DFT results

- orthorhombic TaPt2 [Cmcm], +1.5% uniaxial strain along [100]: DFT (r2SCAN) density of electronic states g(E) within roughly 0.2 eV on either side of the Fermi level 0.358 states/eV per atom, energy relative to the unstrained structure 3.774 meV per atom, uniaxial stress (tension positive) 4.956 GPa
- SrAgZnGe2 [I-4m2]: r²SCAN+SOC density of electronic states g(E) within roughly 0.2 eV on either side of the Fermi level 0.210 states/eV per atom
- monoclinic CaPt3ZnAl [P2/m]: vdW-DF density of electronic states g(E) within roughly 0.2 eV on either side of the Fermi level 0.354 states/eV per atom
- orthorhombic TiNb2Sn [Ama2]: hybrid DFT (HSE06) density of electronic states g(E) within roughly 0.2 eV on either side of the Fermi level 1.095 states/eV per atom
- orthorhombic Pd3Cu [Pmmm]: optB88-vdW density of electronic states g(E) within roughly 0.2 eV on either side of the Fermi level 1.483 states/eV per atom, average band velocity magnitude at EF 2.247 10⁵ m/s, free-carrier plasma energy averaged over all directions 5.048 eV, orientationally averaged ρλ figure of merit 6.922 10⁻¹⁶ Ω m²
- tetragonal Ru4PtAl5 [P4/mmm]: DFT-PBEsol density of electronic states g(E) within roughly 0.2 eV on either side of the Fermi level 0.617 states/eV per atom, Voigt–Reuss–Hill shear modulus 103.0 GPa, polycrystalline Young's modulus (Hill) 266.9 GPa, c11 311.9 GPa, c12 180.3 GPa, c13 155.6 GPa
- cubic Mg6Ga2N [Fm-3m]: hybrid DFT (HSE06) density of electronic states g(E) within roughly 0.2 eV on either side of the Fermi level 0.382 states/eV per atom
- rhombohedral BaPdZnIn [R3m], on the lattice of BaAuZnIn: DFT-PBEsol density of electronic states g(E) within roughly 0.2 eV on either side of the Fermi level 0.588 states/eV per atom, average band velocity magnitude at EF 4.569 10⁵ m/s
- tetragonal Au2CuSbSe4 [I-42m], at 1 GPa: DFT-PBEsol density of electronic states g(E) within roughly 0.2 eV on either side of the Fermi level 0.453 states/eV per atom
- monoclinic Ag2Sn [C2/c]: DFT-PBEsol density of electronic states g(E) within roughly 0.2 eV on either side of the Fermi level 0.294 states/eV per atom, free-carrier plasma energy averaged over all directions 6.154 eV, orientationally averaged ρλ figure of merit 12.98 10⁻¹⁶ Ω m²
- rhombohedral Pt2Cu3 [R-3m], +2.4% biaxial strain in the (0001) plane, other dimensions held: r²SCAN+D3(BJ) density of electronic states g(E) within roughly 0.2 eV on either side of the Fermi level 0.378 states/eV per atom, energy relative to the unstrained structure 22.14 meV per atom, average in-plane normal stress (+ tensile, − compressive) 10.56 GPa
- monoclinic In4Sn [C2/m], +1.5% biaxial strain in the (001) plane, other dimensions held: hybrid DFT (HSE06) density of electronic states g(E) within roughly 0.2 eV on either side of the Fermi level 0.427 states/eV per atom, energy relative to the unstrained structure 3.607 meV per atom, average in-plane normal stress (+ tensile, − compressive) 1.399 GPa
- orthorhombic SiPb [Iba2]: hybrid DFT (HSE06) density of electronic states g(E) within roughly 0.2 eV on either side of the Fermi level 0.219 states/eV per atom
- cubic Fe3PdO [Pm-3m], on the lattice of Fe3PdN: SCAN density of electronic states g(E) within roughly 0.2 eV on either side of the Fermi level 0.737 states/eV per atom, DOS spin polarization near EF -70.14 %, maximum local spin moment 2.811 μB
- hexagonal Ta3Ti2CN4 [P-6m2], on the lattice of Ta3V2CN4: hybrid DFT (HSE06) density of electronic states g(E) within roughly 0.2 eV on either side of the Fermi level 0.202 states/eV per atom, DOS spin polarization near EF 52.66 %, maximum local spin moment 0.426 μB
- rhombohedral Al5N2P2As [R3m], -3% uniaxial strain along [1-100], other dimensions held: hybrid DFT (HSE06) density of electronic states g(E) within roughly 0.2 eV on either side of the Fermi level 0.026 states/eV per atom, energy relative to the unstrained structure 8.484 meV per atom, uniaxial stress (tension positive) -5.640 GPa